First-principles data

Formula  Symmetry  Functional  Bulk modulus K [GPa]
Y2Ga3Al  Cm, No. 8  r2SCAN  81